DFT results

Q: What does r2SCAN give for NaLi3V4O12 in C2?
A: The conduction-band effective mass at 2° from the c axis is 5.0 m0, the effective mass of electrons at an angle of 2° to the normal of the (100) plane is 23 m0 and the effective electron mass in the b direction is 27 m0.

Q: What does r2SCAN+rVV10 give for C$_{6}$H$_{18}$MnN$_{4}$Se$_{3}$Sn in P$\bar{1}$?
A: The electron effective mass at 6° from the b axis is 0.62 m0, the effective mass of electrons at an angle of 12° to the crystallographic a axis is 5.5 m0 and the electron effective mass at 2° from the normal to the ab plane is 45 m0.

Task: estimate the r2SCAN result for LiNp$_{4}$O$_{12}$ in P$\bar{1}$.
Answer: electron effective mass along [011] 1.6 m0, electron effective mass m$_{e}$* at 2° to [101] 3.0 m0 and electron effective mass m$_{e}$* at 2° to [110] 23 m0

Q: What does r2SCAN give for CsTc(O$_{2}$)$_{2}$NCl in P2$_{1}$2$_{1}$2$_{1}$?
A: The electron effective mass along c is 16 m0, the effective electron mass in the b direction is 32 m0 and the electron effective mass along [100] is 34 m0.

Q: What does r2SCAN give for PbAs$_{2}$O$_{6}$ in P$\bar{3}$1m?
A: The electron eff. mass (ab plane) is 0.37 m0 and the electron effective mass along c is 0.42 m0.

Q: What does r2SCAN+U give for LiUCl4 in I41/a?
A: The electron eff. mass (ab plane) is 36 m0 and the electron effective mass along c is 17 m0.

Q: What does r2SCAN+rVV10 give for AgSCl in Cm?
A: The electron effective mass at 24° from the normal to the ab plane is 0.39 m0, the electron effective mass along [10$\bar{1}$] is 0.48 m0 and the effective electron mass in the b direction is 16 m0.

Q: What does r2SCAN+rVV10 give for Ca$_{2}$SeAt$_{2}$ in R$\bar{3}$m?
A: The electron eff. mass (ab plane) is 0.53 m0 and the electron effective mass along c is 6.9 m0.

Task: estimate the r2SCAN+rVV10 result for Tc2SeS3 in P-1.
Answer: electron effective mass m$_{e}$* at 22° to [01$\bar{1}$] 0.79 m0, effective mass of electrons at an angle of 13° to the crystallographic a axis 1.8 m0 and electron effective mass at 21° from the normal to the ab plane 5.5 m0

Q: What does r2SCAN+rVV10 give for C26H24N2O10S2Zn in P-1?
A: The electron effective mass along [1$\bar{1}$0] is 6.9 m0 and the conduction-band effective mass at 14° from the c axis is 42 m0.

Task: estimate the r2SCAN+U result for Ba$_{5}$Mn$_{3}$O$_{12}$Cl in P6$_{3}$/m.
Answer: electron eff. mass (ab plane) 18 m0 and electron effective mass along c 5.8 m0

Q: What does r2SCAN+rVV10 give for Ag$_{5}$CdCl$_{12}$ in P$\bar{1}$?
A: The electron effective mass m$_{e}$* at 8° to [1$\bar{1}$$\bar{1}$] is 21 m0.

Q: What does r2SCAN give for Al$_{2}$(B$_{3}$O$_{7}$)(OH) in Pnma?
A: The electron effective mass along [100] is 0.58 m0, the electron effective mass along c is 0.61 m0 and the effective electron mass in the b direction is 0.69 m0.

Task: estimate the r2SCAN+rVV10 result for ordered MgTe$_{0.5}$S$_{0.5}$ in R3m.
Answer: electron eff. mass (ab plane) 0.29 m0 and electron effective mass along c 0.24 m0

Q: What does r2SCAN+rVV10 give for Rb$_{2}$BaMgCl$_{6}$ in P2$_{1}$/c?
A: The effective electron mass along a* is 0.41 m0, the effective electron mass in the b direction is 0.41 m0 and the electron effective mass along c is 0.42 m0.

Task: estimate the r2SCAN result for SrCa$_{2}$BN$_{3}$ in P4/mmm.
Answer: electron eff. mass (ab plane) 0.48 m0 and electron effective mass along c 0.31 m0

Q: What does r2SCAN+rVV10 give for FrAl(NH$_{2}$)$_{4}$ in P4/n?
A: The electron eff. mass (ab plane) is 0.36 m0 and the electron effective mass along c is 0.40 m0.

Q: What does r2SCAN+U give for CuFeP$_{2}$O$_{7}$ in P1?
A: The electron effective mass at 36° from the normal to the ab plane is 2.6 m0 and the effective mass of electrons at an angle of 34° to the crystallographic a axis is 17 m0.

Task: estimate the r2SCAN result for Ag$_{3}$Zn$_{2}$F$_{7}$ in I4/mmm.
Answer: electron eff. mass (ab plane) 0.45 m0 and electron effective mass along c 0.43 m0

Task: estimate the r2SCAN+U result for Sr10CoFe4Mo5O30 in P1.
Answer: electron effective mass m$_{e}$* at 17° to [1$\bar{1}$0] 2.2 m0, electron effective mass m$_{e}$* at 11° to [110] 2.5 m0 and electron effective mass at 18° from the normal to the ab plane 8.4 m0

Q: What does r2SCAN+U give for Co3Mn2Cr3O16 in Cm?
A: The effective electron mass in the b direction is 2.7 m0, the electron effective mass at 3° from the normal to the ab plane is 2.8 m0 and the effective mass of electrons at an angle of 3° to the crystallographic a axis is 4.8 m0.

Task: estimate the r2SCAN result for lead(IV) oxide in I4/m.
Answer: electron eff. mass (ab plane) 0.35 m0 and electron effective mass along c 0.24 m0

Q: What does r2SCAN+U give for RaMn(SO4)2 in C2/m?
A: The effective mass of electrons at an angle of 6° to the normal of the (100) plane is 0.51 m0 and the effective mass of electrons in the plane perpendicular to that direction is 0.54 m0.

Task: estimate the r2SCAN result for Bi$_{2}$O$_{2}$(SeO$_{4}$) in Ccce.
Answer: electron effective mass along c 0.35 m0, electron effective mass along [100] 0.36 m0 and effective electron mass in the b direction 2.8 m0

Q: What does r2SCAN+U give for LaUO$_{2}$Cl$_{2}$ in P4mm?
A: The electron eff. mass (ab plane) is 0.99 m0 and the electron effective mass along c is 3.4 m0.

Q: What does r2SCAN+rVV10 give for Li3YPu2Te6 in C2/m?
A: The effective electron mass in the b direction is 12 m0, the effective mass of electrons at an angle of 3° to the crystallographic a axis is 24 m0 and the electron effective mass at 3° from the normal to the ab plane is 49 m0.

Q: What does r2SCAN give for Ag$_{2}$AlBSe$_{4}$ in I$\bar{4}$?
A: The electron eff. mass (ab plane) is 0.17 m0 and the electron effective mass along c is 0.16 m0.

Q: What does r2SCAN give for orthorhombic F5KSe in Pnma?
A: The electron effective mass along [100] is 0.85 m0, the effective electron mass in the b direction is 1.3 m0 and the electron effective mass along c is 1.7 m0.

Q: What does r2SCAN+U give for Ca$_{2}$MnTiO$_{6}$ in P2$_{1}$/c?
A: The electron effective mass along [100] is 0.41 m0, the effective electron mass in the b direction is 0.44 m0 and the electron effective mass perpendicular to the ab plane is 22 m0.

Q: What does r2SCAN give for Ba$_{2}$SrO$_{3}$ in Immm?
A: The electron effective mass along [100] is 0.39 m0, the electron effective mass along c is 0.45 m0 and the effective electron mass in the b direction is 1.0 m0.

Q: What does r2SCAN give for Tb(SO$_{4}$)F·H$_{2}$O in P2$_{1}$/c?
A: The electron effective mass along c is 1.4 m0, the effective electron mass in the b direction is 3.3 m0 and the effective electron mass along a* is 3.8 m0.

Task: estimate the r2SCAN result for Li$_{2}$CdO$_{2}$ in P$\bar{3}$m1.
Answer: electron eff. mass (ab plane) 0.43 m0 and electron effective mass along c 0.42 m0